- tetragonal VMo4Si3(110) surface [#140]: DFT (r2SCAN) work function φ 4.79 eV
- monoclinic Pd2InAs(110) surface [#14]: DFT (r2SCAN) work function φ 4.67 eV
- monoclinic Ba2Mg3Si4(20-1) surface [#12]: DFT (r2SCAN) work function φ 2.84 eV
- Lu4MgGe4 [Pnma], (010) surface: DFT (r2SCAN) work function φ 4.72 eV
- hexagonal Ca2Zn3Al6(10-11) surface [#189]: DFT (r2SCAN) work function φ 3.63 eV
- AgAuZn2 [Fm-3m], (110) surface: DFT (r2SCAN) work function φ 4.72 eV
- monoclinic Co5Ir2(31-1) surface [#12]: DFT (r2SCAN) work function φ 5.16 eV
- MoMn2B4 [Immm], (013) surface: DFT (r2SCAN) work function φ 3.96 eV
- tetragonal SrGa2Al2(110) surface [#139]: DFT (r2SCAN) work function φ 3.71 eV
- Tb2Al [Pnma], (112) surface: DFT (r2SCAN) work function φ 3.28 eV
- hexagonal ReIr3(0001) surface [#194]: DFT (r2SCAN) work function φ 5.47 eV
- tetragonal Zr2Si(103) surface [#140]: r2SCAN+rVV10 work function φ 3.68 eV
- Y10In3Bi3 [P-62m], (10-10) surface: DFT-PBEsol work function φ 4.02 eV
- orthorhombic Pr2Rh2Cu(110) surface [#64]: DFT-PBEsol work function φ 3.36 eV
- tetragonal Zr4N5(001) surface [#87]: DFT (r2SCAN) work function φ 2.81 eV
- Y3Ti2N4 [C2/m], (101) surface: DFT (r2SCAN) work function φ 2.89 eV
- μ-Nb6Co7(10-14) surface [#166]: r2SCAN+rVV10 work function φ 4.02 eV
- orthorhombic Ti2AlGe3(110) surface [#38]: DFT (r2SCAN) work function φ 4.26 eV
- orthorhombic LiMg3Ga3(130) surface [#63]: DFT (r2SCAN) work function φ 3.74 eV
- ZnTi4N3 [P63/mmc], (10-10) surface: DFT (r2SCAN) work function φ 3.16 eV
- trigonal La2GdO3(10-12) surface [#164]: DFT (r2SCAN) work function φ 2.34 eV
- hexagonal BaPd3Au2(11-21) surface [#191]: DFT (r2SCAN) work function φ 4.07 eV
- BiZr2O2 [I4/mmm], (102) surface: r2SCAN+rVV10 work function φ 3.69 eV
- tetragonal Ti4Ir3(110) surface [#139]: DFT (r2SCAN) work function φ 4.10 eV